First-principles data

Within PBEsol ΔSCF on r²SCAN+rVV10 geometries, a surface Ti atom (bonded to 5 N, and to S of the adsorbate; 0.1 Å below the adsorbate-free surface's top heavy atom) beside intact adsorbed BuSH on pristine TiN (100) facet (at a coverage of 0.86/nm²) (remark: its lab check passed, but had no case like this) is found to have a Ti 2p3/2 BE shift from the substrate signal of 0.06 eV.